With mBEEF, we obtain for triclinic Y5Sc4In4 [P-1] a density of states within about 0.4 eV of the Fermi energy of 0.996 states/eV per atom.
Calculations on a neutral gold-site vacancy (V_Au) (next to 1 Au, 1 In and 6 Sn) in trigonal PdAu3In3Sn3 [P3m1] (calculated in a cell of 30 atoms) with SCAN+rVV10 yield a density of states within about 0.4 eV of the Fermi energy of 0.337 states/eV per atom.
With DFT (LDA), we obtain for a neutral aluminum-site vacancy (V_Al) (site 2 of 5) in triclinic Mo2CoAl9 [P1] (calculated in a cell of 36 atoms) a density of states within about 0.4 eV of the Fermi energy of 0.535 states/eV per atom.
Calculations on In4B4P2Sb5As [Fmm2] with DFT (LDA) yield a density of states within about 0.4 eV of the Fermi energy of 0.129 states/eV per atom.